bare TiN(100), reaction C7H5O2* → C7H5O* + O* at a full inhibitor layer of benzoic acid (bound by PhCOOH → C7H5O2* + ½ H2; 5.6 per nm²), 1.78 nm² cell by RPBE//r2SCAN+rVV10 (remark: r2SCAN+rVV10 missed its lab check on layers' densities and losses; the products may lie far above their lowest places) → E_rxn, adsorbed final state 2.59 eV
amorphous HfO2 with 6.7 OH per nm², reaction O-H* + HfCp(NMe2)3 → O-Hf(C5H5)(NMe2)2* + HNMe2 (HfCp(NMe2)3 = (cyclopentadienyl)tris(dimethylamido)hafnium) at a full inhibitor layer of 1,2,4-triazole (bound by triazole + OH* → C2H2N3* + H2O; 4.2 per nm²), 1.19 nm² cell by HSE06-D3(BJ)//r2SCAN+rVV10 (remark: not checked against measurements; a surface atom is drawn up, over an unknown barrier; one patch of a glass that a learned potential made) → ΔE, separated reactants → adsorbed products -0.44 eV, ΔEr for non-interacting reactants going to non-interacting products 0.10 eV
α-cristobalite SiO2(101) with 4.9 Cl per nm², reaction Cl* + MoOCl4 → MoOCl5* (bound by one of its O in the place of that Cl), 1.63 nm² cell by rev-vdW-DF2//r2SCAN+rVV10 (remark: not checked against measurements) → ΔE, separated reactants → adsorbed products -0.15 eV